Calculated properties

Cl-passivated Si(110), neutral N atom on Si's site, in-plane supercell area 1.25 nm² by r2SCAN+rVV10 (remark: includes a rearrangement of the surface; includes the strain of a crowded layer; the dopant has lost some of that site's bonds) → mean bond distance from N in the top atomic layer to neighbouring host atoms 1.80 Å